AlBN$_{2}$ in R3m, #160 by GGA-PBE => unit-cell edge length a 2.866 angstrom, c 14.06 angstrom, mass density 3.276 g/cm³, average nearest-neighbor distance ⟨d$_{NN}$⟩ 1.650 angstrom, min. internuclear distance 1.524 angstrom
Ge2PbC3 in P3m1 by GGA-PBEsol => density of states within about 0.4 eV of the Fermi energy 0.181 states/eV per atom